Computed values

HSE06 gives an O vacancy near the SiO2/4H-SiC(1-100) interface (z = 1.3 Å into a-SiO2 (z = 0 at interface 1), bonding neighbors: 2 Si) (remark: one site in one model; one charge is only metastable; not converged with the cell's size; this method missed its lab check; includes rebonding) a vertical level above valence band of 4H-SiC (charge +1 to 0) of 2.75 eV, a relaxation energy after the vertical transition (charge +1 to 0) of 3.86 eV and a mass-weighted displacement ΔQ between the charge states (+1/0) of 10.8 amu^½ Å.